First-principles data

formula	symmetry	functional	cell volume per atom [A^3/atom]
V₁₆NbTaN₁₈	No. 38	DFT-r2SCAN	8.8
V₃CrO₉	No. 194	DFT-r2SCAN	19.2
Ca₃SrN₂F₂	No. 59	DFT-HSE06	16.9
W₉S₁₇	No. 12	r²SCAN+rVV10	18.5
Tl₂Zr₃B₄	No. 187	r²SCAN+rVV10	14.8
Pt₄YK	No. 191	DFT-r2SCAN	23.4
In₂LiKS₄	No. 121	r²SCAN+rVV10	26.6
CrY₂O₆	No. 11	DFT-r2SCAN	13.3